{"formula": "Cr2B", "sg": "I4/mcm", "case": "(101) surface, 6.5 Å film", "xc": "PBEsol+DMFT", "largest lasting moment of a d shell in the paramagnet [μB]": 0.492, "largest instantaneous moment of a d shell [μB]": 2.089, "mass enhancement of the quasiparticles": 1.373}
{"formula": "Cs2K4I5Br", "sg": "Amm2", "xc": "DFT (r2SCAN)", "energy of formation [eV per atom]": -1.9}
{"formula": "KTiS2", "sg": "R3m", "case": "(11-20) surface, 7.1 Å film", "xc": "DFT-LDA", "electron affinity [eV]": 2.2}
{"formula": "In6GaSb7", "sg": "P1", "case": "neutral In vacancy (site 2 of 6), 28-atom cell, from the pure elements", "xc": "DFT (r2SCAN)", "defect formation energy [eV]": 2.8}
{"formula": "Ti3WAl2C2", "sg": "P3m1", "case": "Mo incorporated on the Ti sublattice (site 2 of 3), 1 in 12", "xc": "DFT (r2SCAN)", "substitution energy [eV]": 0.9}
{"formula": "NbWGe4", "sg": "C2/m", "xc": "SevenNet-l3i5 (machine-learned potential)", "energy of formation [eV per atom]": -0.1}
{"formula": "Ta2Si", "sg": "I4/mcm", "case": "Ag incorporated on the Si sublattice, 1 in 8", "xc": "DFT (PBEsol)", "density of states within about 0.4 eV of the Fermi level [states/eV per atom]": 0.603}
{"formula": "SnGe3Se8", "sg": "C2", "case": "neutral Ge vacancy (site 1 of 2), 36-atom cell, from the pure elements", "xc": "DFT (r2SCAN)", "defect formation energy [eV]": 2.9}
{"formula": "InGaZnO4", "sg": "R3m", "case": "Li substituting for In, 1 in 4", "xc": "DFT (PBEsol)", "net spin moment of the cell [μB]": 2}
{"formula": "Pb2HfRuO6", "sg": "I4/m", "case": "neutral O vacancy (site 2 of 2), 30-atom cell", "xc": "hybrid DFT (HSE06)", "net spin moment of the cell [μB]": 6, "largest spin moment on one atom [μB]": 1.636}
{"formula": "Zn2SiO5", "sg": "Cm", "case": "Cu incorporated on the Zn sublattice, 1 in 8", "xc": "hybrid DFT (HSE06)", "calculated widest gap near the Fermi level [eV]": 2.722, "calculated gap between filled and empty levels [eV]": 2.722, "net spin moment of the cell [μB]": 1, "largest spin moment on one atom [μB]": 0.777}
{"formula": "LaSbO4", "sg": "C2/c", "case": "(001) face, 6.1 Å film", "xc": "r2SCAN+D4", "electron affinity [eV]": 3.1}
{"formula": "rhombohedral La2MnNiO6", "sg": "R-3", "case": "Co incorporated on the Ni sublattice, 1 in 4", "xc": "PBEsol+DMFT", "largest lasting moment of a d shell in the paramagnet [μB]": 2.968, "largest instantaneous moment of a d shell [μB]": 3.156}
{"formula": "Pb3S2Se", "sg": "P21/m", "case": "(010) surface, 6.0 Å film", "xc": "DFT (r2SCAN)", "electron affinity [eV]": 2.7}
{"formula": "MgGeP2", "sg": "I-42d", "case": "Pd incorporated on the Ge sublattice, 1 in 10", "xc": "DFT (r2SCAN)", "substitution energy [eV]": 2.0}
{"formula": "Ti10B3C3Si4", "sg": "P2/m", "xc": "DFT (r2SCAN)", "volume [Å³ per atom]": 13}
{"formula": "La6In2Au10Ag3Ga9", "sg": "C2", "case": "middle pair", "xc": "hybrid DFT (HSE06)", "remark": "doubtful: it includes the strain energy of another functional's geometry", "interaction energy of the pair (negative for attraction) [eV]": 0.178}
{"formula": "Hf6RuIn2", "sg": "P-62m", "case": "Ag incorporated on the In sublattice, 1 in 6", "xc": "DFT (PBEsol)", "substitution energy [eV]": 1.0}
{"formula": "TiTaNbC3", "sg": "P3m1", "case": "neutral Ta vacancy (site 1 of 2), 48-atom cell, from the pure elements", "xc": "DFT (PBEsol)", "defect formation energy [eV]": 6.1}
{"formula": "Si2GeSn", "sg": "Pmm2", "case": "Bi incorporated on the Sn sublattice (next to 2 Ge and 2 Sn), 1 in 8", "xc": "r2SCAN+SOC", "density of states within about 0.4 eV of the Fermi level [states/eV per atom]": 0.173}
{"formula": "K2MgZrSe2S2", "sg": "P2/m", "xc": "DFT (r2SCAN)", "energy of formation [eV per atom]": -1.6}
{"formula": "Mg2V2O7", "sg": "C2/m", "xc": "DD-RSH-CAM", "calculated widest gap near the Fermi level [eV]": 5.843, "calculated gap between filled and empty levels [eV]": 5.843}
{"formula": "V3Mo5N8", "sg": "P-3m1", "case": "neutral Mo vacancy (site 3 of 3), 32-atom cell, from the pure elements", "xc": "AM05", "remark": "doubtful: it includes the strain energy of another functional's geometry", "defect formation energy [eV]": 2.0}
{"formula": "K2BaMnV2O8", "sg": "P-3m1", "case": "neutral Ba-on-K antisite, 28-atom cell", "xc": "DFT (PBEsol)", "net spin moment of the cell [μB]": 9, "largest spin moment on one atom [μB]": 4.033}
{"formula": "MgFe2", "sg": "Fd-3m", "case": "Pb incorporated on the Mg sublattice, 1 in 8", "xc": "AM05", "density of states within about 0.4 eV of the Fermi level [states/eV per atom]": 1.017, "spin polarisation near the Fermi level [%]": -18.48, "net spin moment of the cell [μB]": 27.87, "largest spin moment on one atom [μB]": 1.818}
{"formula": "YNb2B6", "sg": "P6/mmm", "case": "(10-10) face, 9.4 Å film", "xc": "PBEsol+DMFT", "largest lasting moment of a d shell in the paramagnet [μB]": 0.067, "largest instantaneous moment of a d shell [μB]": 1.694, "mass enhancement of the quasiparticles": 1.048}
{"formula": "NbMo2ReTe8", "sg": "Pmm2", "case": "Bi incorporated on the Te sublattice (site 4 of 4), 1 in 32", "xc": "optB88-vdW", "remark": "doubtful: it includes the strain energy of another functional's geometry", "substitution energy [eV]": 1.4}
{"formula": "Cs5Nb2S4Cl9", "sg": "Immm", "case": "W substituting for Nb, 1 in 4", "xc": "SCAN+rVV10", "calculated widest gap near the Fermi level [eV]": 1.649, "calculated gap between filled and empty levels [eV]": 0.356}
{"formula": "In4GaAl3N8", "sg": "Pm", "xc": "N12-SX", "calculated widest gap near the Fermi level [eV]": 2.242, "calculated gap between filled and empty levels [eV]": 2.242}
{"formula": "Rh2Ni3", "case": "(001) film, about 13 Å thick ({110} on the underlying cubic axes), with Cu for the outermost Ni", "xc": "vdW-DF-cx", "density of states within about 0.2 eV of the Fermi level [states/eV per atom]": 1.665, "spin polarisation near the Fermi level [%]": -0.88, "largest spin moment on one atom [μB]": 0.384}
{"formula": "HfTi3Cr2Si4", "sg": "Amm2", "xc": "DFT (PBEsol)", "density [g/cm³]": 6.260, "mean distance to the nearest neighbour [Å]": 2.437, "lattice constant a [Å]": 3.597, "lattice constant b [Å]": 8.834, "lattice constant c [Å]": 8.990, "mean distance from Hf to its 15 nearest neighbours [Å]": 2.932}
{"formula": "MgTl2SiTe4", "sg": "I-42m", "case": "(100) face, 12.5 Å film", "xc": "HISS", "calculated band gap [eV]": 1.5}